According to r²SCAN+D3(BJ), a CsTl2NbTe4(001) slab (I-42m, No. 121) (13.5 Å film) has an electron affinity of 3.6 eV. At the DFT-LDA level, the (11-20) surface of In2S3 (R-3c) (9.9 Å film) shows an electron affinity of 5.8 eV. According to HSE, the (001) surface of InTeS (P21/c) (13.2 Å film) has an electron affinity of 4.8 eV. According to HSE, a MgZnSe2(110) slab (I-42d, No. 122) (4.1 Å film) has an electron affinity of 3.0 eV. According to GGA-PBEsol, the (100) surface of BaMnAs2O8 (C2/m) (8.1 Å film) (remark: not the ground state) has an electron affinity of 6.1 eV. At the rMS-RPBEl level, a GaAlSSe2(010) slab (Cc, No. 9) (23.0 Å film) shows an electron affinity of 3.5 eV. At the HSEsol level, a Na2CdSiSe4(100) slab (I-4, No. 82) (6.7 Å film) shows an electron affinity of 3.3 eV. According to TASK, a (110) film of Rb2TeO2F4 (about 10 Å thick ({10-10} on the underlying hexagonal axes), with Cs for the outermost Rb) has an electron affinity of 1.0 eV. At the vdW-DF3-opt2 level, an alpha-Rb2Te(010) slab (Pnma, No. 62) (8.2 Å film) shows an electron affinity of 2.4 eV. Experimentally, Rb2Te (phase not stated) has an electron affinity of 0.5 eV. According to HSE12, a BeHgS2(11-20) slab (R3m, No. 160) (7.5 Å film) has an electron affinity of 3.7 eV. According to r²SCAN+rVV10, a CuCoS2(11-20) slab (R-3m, No. 166) (11.6 Å film) has an electron affinity of 5.3 eV. At the r²SCAN+SOC level, a Ga2AlNAs2(010) slab (Cm, No. 8) (5.6 Å film) shows an electron affinity of 4.4 eV.